First-principles data

formula	space group	case	functional	result
Al$_2$Se$_5$	C2/m	nanosheet, 4 layers	rVV10	ionization energy 5.42 eV
CuInBrI$_3$	P1	substitutional Ga on the In site, 1 in 5	vdW-DF3-opt1	calculated widest gap near the Fermi level 1.332 eV; calculated gap between filled and empty levels 1.332 eV
CuCo$_2$Te$_4$	I4$_1$/amd	substitutional Br on the Te site, 1 in 16	PBEsol	density of states within about 0.4 eV of the Fermi level 0.454 states/eV per atom
ScRhNi$_2$B	P4/mmm	-	HSE06	density of states within about 0.4 eV of the Fermi level 0.458 states/eV per atom